Calculated properties

With GGA-PBE, we obtain for a sheet of InTe a calculated smallest direct gap of 1.419 eV.
Calculations on ordered Sc0.5In0.5N (space group P3m1, trigonal) (under 5 GPa) with GGA-PBE (remark: doubtful) yield a hole mass (harmonic mean over directions) of 0.613 m_e.
Calculations on intermetallic Pd2Ni3 (space group Immm, orthorhombic) (ferromagnetic) with WC yield a calculated band gap of 0.00 eV.
With PBE+D3(BJ), we obtain for CdO4SiZn (space group Imma, orthorhombic) a calculated smallest direct gap of 1.179 eV.